First-principles data

At the r2SCAN meta-GGA level, the (310) surface of Ga15AlN16 [No. 229] shows a specific surface energy of 1.32 J/m2.
According to r2SCAN meta-GGA, the (112) surface of Ag16Ga15AlSe24S8 [No. 1] has a specific surface energy of 0.51 J/m2.